First-principles data

| Compound | Symmetry | Method | Result |
|---|---|---|---|
| Ba5Y8Mn4O21 | I4/m | r2SCAN+U | conduction-band density-of-states effective mass 4.5 m_0; 300 K effective density of conduction-band states NC 2.4e+20 cm^-3; energy separation to the next conduction band of the same spin 0.24 eV; effective mass of holes 35 m_0; density of states effective mass of holes 17 m_0; effective density of states in the valence band at 300 K 1.8e+21 cm^-3 |
| Sr2Ca(AsO4)2 | R-3m, rhombohedral | r2SCAN | conduction-band density-of-states effective mass 0.43 m_0; 300 K effective density of conduction-band states NC 7.1e+18 cm^-3; energy difference between the first and second conduction bands 1.07 eV; effective mass of holes 3.6 m_0; density of states effective mass of holes 6.4 m_0; effective density of states in the valence band at 300 K 4.1e+20 cm^-3 |
| MgSeO4 | Pnma, orthorhombic | r2SCAN | conduction-band density-of-states effective mass 0.55 m_0; 300 K effective density of conduction-band states NC 1e+19 cm^-3; energy difference between the first and second conduction bands 1.14 eV; effective mass of holes 2.7 m_0; density of states effective mass of holes 4.5 m_0; effective density of states in the valence band at 300 K 2.4e+20 cm^-3 |
| Cs2Zn(N3)4 | Pca21, orthorhombic | r2SCAN | conduction-band density-of-states effective mass 5.1 m_0; 300 K effective density of conduction-band states NC 2.9e+20 cm^-3; energy difference between the first and second conduction bands 0.00 eV; density of states effective mass of holes 23 m_0; effective density of states in the valence band at 300 K 2.8e+21 cm^-3; energy offset between the first and second valence bands 0.00 eV |
| Na2CeAs2 | P-3m1, trigonal | r2SCAN+rVV10 | conduction-band density-of-states effective mass 24 m_0; 300 K effective density of conduction-band states NC 3e+21 cm^-3; energy difference between the first and second conduction bands 0.03 eV; effective mass of holes 1.6 m_0; density of states effective mass of holes 7.8 m_0; effective density of states in the valence band at 300 K 5.5e+20 cm^-3 |
| RbNp2F11 | Ibam, orthorhombic | r2SCAN | conduction-band density-of-states effective mass 29 m_0; 300 K effective density of conduction-band states NC 3.8e+21 cm^-3; energy separation to the next conduction band of the same spin 0.00 eV; effective mass of holes 19 m_0; density of states effective mass of holes 15 m_0; effective density of states in the valence band at 300 K 1.5e+21 cm^-3 |
| Rb2Zn2Te2S | C2/m, monoclinic | r2SCAN+rVV10 | conduction-band density-of-states effective mass 0.81 m_0; 300 K effective density of conduction-band states NC 1.8e+19 cm^-3; energy difference between the first and second conduction bands 1.27 eV; effective mass of holes 0.70 m_0; density of states effective mass of holes 1.5 m_0; effective density of states in the valence band at 300 K 4.4e+19 cm^-3 |
| FeMo2S4 | C2/c, monoclinic | r2SCAN | conduction-band density-of-states effective mass 4.0 m_0; 300 K effective density of conduction-band states NC 2e+20 cm^-3; energy separation to the next conduction band of the same spin 0.00 eV; effective mass of holes 1.6 m_0; density of states effective mass of holes 1.6 m_0; effective density of states in the valence band at 300 K 5.2e+19 cm^-3 |
| LaMoO4F | C2/m, monoclinic | r2SCAN | conduction-band density-of-states effective mass 1.6 m_0; 300 K effective density of conduction-band states NC 5.1e+19 cm^-3; energy difference between the first and second conduction bands 0.25 eV; effective mass of holes 23 m_0; density of states effective mass of holes 16 m_0; effective density of states in the valence band at 300 K 1.6e+21 cm^-3 |
| Li3USn2S6 | C2/m, monoclinic | r2SCAN | conduction-band density-of-states effective mass 8.4 m_0; 300 K effective density of conduction-band states NC 6.1e+20 cm^-3; energy separation to the next conduction band of the same spin 0.00 eV; effective mass of holes 0.67 m_0; density of states effective mass of holes 0.98 m_0; effective density of states in the valence band at 300 K 2.4e+19 cm^-3 |
| CsCaAlF6 | Imma, orthorhombic | r2SCAN | conduction-band density-of-states effective mass 0.52 m_0; 300 K effective density of conduction-band states NC 9.4e+18 cm^-3; energy difference between the first and second conduction bands 1.39 eV; effective mass of holes 9.0 m_0; density of states effective mass of holes 9.9 m_0; effective density of states in the valence band at 300 K 7.9e+20 cm^-3 |
| RbTl5Br6 | C2/m, monoclinic | r2SCAN+rVV10 | conduction-band density-of-states effective mass 0.69 m_0; 300 K effective density of conduction-band states NC 1.4e+19 cm^-3; energy difference between the first and second conduction bands 0.66 eV; effective mass of holes 0.77 m_0; density of states effective mass of holes 1.7 m_0; effective density of states in the valence band at 300 K 5.8e+19 cm^-3 |
| RbMgPO4 | Pna21, orthorhombic | r2SCAN | conduction-band density-of-states effective mass 0.49 m_0; 300 K effective density of conduction-band states NC 8.7e+18 cm^-3; energy difference between the first and second conduction bands 1.64 eV; effective mass of holes 7.7 m_0; density of states effective mass of holes 7.1 m_0; effective density of states in the valence band at 300 K 4.7e+20 cm^-3 |
| CaMo(PO4)2 | C2/m, monoclinic | r2SCAN+U | conduction-band density-of-states effective mass 15 m_0; 300 K effective density of conduction-band states NC 1.4e+21 cm^-3; energy separation to the next conduction band of the same spin 1.19 eV; effective mass of holes 6.8 m_0; density of states effective mass of holes 5.3 m_0; effective density of states in the valence band at 300 K 3e+20 cm^-3 |
| Fr2RbAgF6 | Fm-3m, cubic | r2SCAN | conduction-band density-of-states effective mass 34 m_0; 300 K effective density of conduction-band states NC 4.9e+21 cm^-3; energy separation to the next conduction band of the same spin 0.00 eV; density of states effective mass of holes 39 m_0; effective density of states in the valence band at 300 K 6e+21 cm^-3; VB1–VB2 splitting in the spin channel of the VBM 0.00 eV |
| CdGa2I6 | R3, rhombohedral | r2SCAN+rVV10 | conduction-band density-of-states effective mass 0.47 m_0; 300 K effective density of conduction-band states NC 8.1e+18 cm^-3; energy difference between the first and second conduction bands 0.70 eV; effective mass of holes 1.4 m_0; density of states effective mass of holes 2.7 m_0; effective density of states in the valence band at 300 K 1.1e+20 cm^-3 |
| CuV3(PO4)4 | Pm | r2SCAN+U | conduction-band density-of-states effective mass 3.4 m_0; 300 K effective density of conduction-band states NC 1.5e+20 cm^-3; energy separation to the next conduction band of the same spin 0.14 eV; ΔE from CBM to opposite-spin CBM 1.12 eV; effective mass of holes 6.1 m_0; density of states effective mass of holes 4.2 m_0 |
| KNaPdTe2 | Cmc21, orthorhombic | r2SCAN+rVV10 | conduction-band density-of-states effective mass 2.2 m_0; 300 K effective density of conduction-band states NC 8.3e+19 cm^-3; energy difference between the first and second conduction bands 0.16 eV; effective mass of holes 1.1 m_0; density of states effective mass of holes 1.5 m_0; effective density of states in the valence band at 300 K 4.6e+19 cm^-3 |
| SiCl4 | P21/c | r2SCAN+rVV10 | conduction-band density-of-states effective mass 0.73 m_0; 300 K effective density of conduction-band states NC 1.6e+19 cm^-3; energy difference between the first and second conduction bands 0.31 eV; effective mass of holes 7.7 m_0; density of states effective mass of holes 7.4 m_0; effective density of states in the valence band at 300 K 5.1e+20 cm^-3 |
| Rb3Ba2UTe6 | C2/m, monoclinic | r2SCAN+rVV10 | conduction-band density-of-states effective mass 7.5 m_0; 300 K effective density of conduction-band states NC 5.1e+20 cm^-3; energy separation to the next conduction band of the same spin 0.00 eV; effective mass of holes 2.1 m_0; density of states effective mass of holes 4.2 m_0; effective density of states in the valence band at 300 K 2.2e+20 cm^-3 |
| CsNpSeS | P-3m1, trigonal | r2SCAN+rVV10 | conduction-band density-of-states effective mass 0.60 m_0; 300 K effective density of conduction-band states NC 1.2e+19 cm^-3; energy separation to the next conduction band of the same spin 0.25 eV; ΔE from CBM to opposite-spin CBM 0.44 eV; effective mass of holes 0.79 m_0; density of states effective mass of holes 1.2 m_0 |
| CsHIBr | Pm, monoclinic | r2SCAN+rVV10 | conduction-band density-of-states effective mass 0.51 m_0; 300 K effective density of conduction-band states NC 9.1e+18 cm^-3; energy difference between the first and second conduction bands 0.20 eV; effective mass of holes 0.86 m_0; density of states effective mass of holes 4.4 m_0; effective density of states in the valence band at 300 K 2.3e+20 cm^-3 |
| Te17Se12 | P1 | r2SCAN+rVV10 | conduction-band density-of-states effective mass 2.3 m_0; 300 K effective density of conduction-band states NC 9e+19 cm^-3; energy difference between the first and second conduction bands 0.11 eV; effective mass of holes 1.2 m_0; density of states effective mass of holes 2.3 m_0; effective density of states in the valence band at 300 K 9e+19 cm^-3 |
| RaCaSn | Pnma, orthorhombic | r2SCAN | conduction-band density-of-states effective mass 0.38 m_0; 300 K effective density of conduction-band states NC 5.9e+18 cm^-3; energy difference between the first and second conduction bands 0.45 eV; effective mass of holes 1.1 m_0; density of states effective mass of holes 2.8 m_0; effective density of states in the valence band at 300 K 1.2e+20 cm^-3 |